TiN (titanium nitride) (Fm-3m), ordered alloy with F substituting for 1 of 8 N atoms, neutral Ti8N7F cell of symmetry Fm-3m
functional: DFT-r2SCAN
average lattice parameter a referred to the host unit cell: 4.270 Å